First-principles data

PBE gives TaV<sub>2</sub>MoO<sub>6</sub> (space group #146) a density of states within about 0.2 eV of the Fermi level of 0.451 states/eV per atom, a spin polarisation near the Fermi level of 75.32 % and a largest spin moment on one atom of 1.470 μB. rev-vdW-DF2 predicts that WTaSe<sub>2</sub>Te<sub>2</sub> (space group #187) (+1.6% [1-100] uniaxial strain, lateral dimensions fixed) has a density of states within about 0.2 eV of the Fermi level of 0.547 states/eV per atom, an energy relative to the unstrained cell of 2.360 meV/atom and a uniaxial stress, positive in tension of 2.209 GPa.